Calculated properties

Within HSE06, the Al-Li pair (Al_Ga–Li_Ga) in β-gallium sesquioxide (space group C2/m, #12) (charge +1, spin 3/2, on the Ga site with 4 O at a mean 1.84 Å and the Ga site with 6 O at a mean 2.00 Å, about C1 symmetry, nucleus: Ga with 4 O at 1.82 to 1.89 Å, 3.64 Å from the atom with the most spin) (remark: the ground state is unsure; the isotropic part lacks core polarization) is found to have an isotropic hyperfine parameter a(⁶⁹Ga) of -26.2 MHz and a dipolar hyperfine coupling T(⁶⁹Ga) (A∥ = A_iso + 2T) of 0.41 MHz.
The band of the antisymmetric N-C stretch of CH3 bonded to N (mixed with the rock of CH3 bonded to N; the 3rd highest in wavenumber of 3 such; 2 modes per cell) at the reacting site after the step Ti(NMe2)4 → Ti(NMe2)3* + NMe2* on bare ruthenium (0001) substrate (in-plane cell area of 1.0 nm²) was studied in rev-vdW-DF2 (remark: not checked against measurements; the product may have lower forms), where its IR intensity per cell from the dynamic dipole normal to the surface equals 0.2 km/mol.
Within DD-RSH-CAM, Sn on the As site in cubic ordered AlSb0.125As0.875 (space group F-43m, #216) (site 24g of an ordered alloy, 4 Al neighbours, ⟨d⟩ = 2.47 Å) is found to have a nearest-neighbour Sn–Al distance, charge state +1 of 2.62 angstrom, a displacement of Sn from the lattice site in charge state +1 of 0.22 angstrom, a nearest-neighbour Sn–Al distance, charge state 0 of 2.60 angstrom, a displacement of Sn from the lattice site in charge state 0 of 0.11 angstrom, a nearest-neighbour Sn–Al distance, charge state -1 of 2.56 angstrom and a displacement of Sn from the lattice site in charge state -1 of 0.02 angstrom.
Within HSE06, the Si-H pair (Si_Hf–H_i) in orthorhombic hafnium(IV) oxide (HfO2) (space group Pca2_1, #29) (charge 0, spin 1/2, about C1 symmetry, nucleus: H with 1 O at 1.00 Å and 1 Hf at 2.57 Å, part of the defect, 1.88 Å from the atom with the most spin) (remark: this charge is never the stable one; the electron may be partly the host's own) is found to have a smallest-magnitude principal value of the ¹H hyperfine tensor of -40.2 MHz, a ¹H A-tensor principal component of second-largest magnitude of -42.0 MHz and a largest-magnitude principal value of the ¹H hyperfine tensor of 67.2 MHz.
The etch step *Ti + *OH + HF(g) + NH3(g) → *Ti-F + H2O(g) + NH3(g) (HF turning OH into H2O, with NH3 as the proton's relay, with its F going to Ti) on hydroxylated tetragonal SrTiO3(001), SrO-ended, with 3.3 OH that bridge two Sr and 3.3 lattice OH per nm² (1.21 nm² cell) was studied in rev-vdW-DF2//r²SCAN+rVV10 (remark: not checked against measurements; a better way to the gas may need less; a higher saddle may lie on the way; the saddle covers only a later part of the step; the surface is metastable, as it has a lower form), where its overall barrier including desorption (largest rise from any state to a later one) equals 2.34 eV.
the short-circuited TiN(111)/wz-AlN(0001)/TiN(111) heterostructure with each electrode terminated by its Ti plane (8 cation planes thick, rock-salt TiN strained to fit the film, abrupt single-domain model, with 1/3 N added for each outermost cation at its top interface, polarized toward the top interface, at the interface that the polarization points toward) was studied in r²SCAN+rVV10 (remark: not checked against measurements), where its areal density of contacts between nitrogen in the film and titanium in the electrode equals 12.0 per nm², its shortest contact distance between film N and electrode Ti atoms equals 1.98 angstrom, its average N(film)–Ti(electrode) contact distance equals 1.99 angstrom, its areal density of contacts between aluminum in the film and titanium in the electrode equals 36.0 per nm², its shortest contact distance between film Al and electrode Ti atoms equals 3.31 angstrom and its average Al(film)–Ti(electrode) contact distance equals 3.33 angstrom.
polar orthorhombic Hf0.5Zr0.5O2 (space group Pca2_1) with 3.12% of the cations replaced by Zn and 3.12% by W (stress-free, Hf15Zr15ZnWO64 SQS supercell, one configuration) was studied in LDA (remark: not checked against measurements), where its direction-averaged optical permittivity equals 5.42.
A Ga atom (neighbours O at 1.79, 1.83, 1.85 and 1.89 Å; nearest metal Ga at 2.90 Å; 4.58 Å from the defect) at an O vacancy holding one H (charge 0; as H on metal; the missing O was bonded to 1 Ga and 2 Zn; nearest metals Zn at 1.8 Å, Ga at 1.9 Å, Zn at 2.0 Å, Zn at 2.7 Å and Zn at 3.3 Å) in amorphous InGaZnO4 was studied in HSE06 on r²SCAN geometries (remark: a learned potential made the glass; it may ionize in a larger cell; this form is never the stable one in HSE06), where its s-projected atomic spin population (PAW sphere) equals 0.006 electrons, its n_p↑ − n_p↓ within the atomic PAW sphere equals 0.005 electrons and its atomic d spin population ρ_d within the PAW radius equals 0.001 electrons.